Simulation summary

| Formula | Symmetry | Functional | avg. 1NN shell distance (Nb site) [Å] |
|---|---|---|---|
| Nb5Fe | No. 12 | GGA-PBEsol | 2.920 |
| Nb5Ir | No. 12 | r²SCAN | 2.985 |